Computed values

Q: What does HSE06 + spin-orbit coupling give for Ge0.53125Si0.46875/Ge0.1875Si0.8125 on Ge0.1875Si0.8125(110)?
A: The conduction band offset ΔEc (positive if lower in Ge0.53125Si0.46875) is -0.110 eV, the valence band offset ΔEv (positive if lower in Ge0.1875Si0.8125) is 0.366 eV, the computed Eg(Si0.46875Ge0.53125) is 0.798 eV and the computed Eg(Si0.8125Ge0.1875) is 1.055 eV.